First-principles data

interstitial H near the interface of amorphous Y2O3 on amorphous SiO2, 5.6 Å into the amorphous Y2O3 from interface 2, bonded to 1 O + 1 Y at charge +1, bonded to 4 Y at charge -2 / HISS (remark: one site in one model; a metastable level in HSE06; the H stays a proton, with its electrons on the stack's own atoms; the same calculation in HSE06 missed its lab check) / transition level above valence band of amorphous Y2O3 (+1/0): 4.43 eV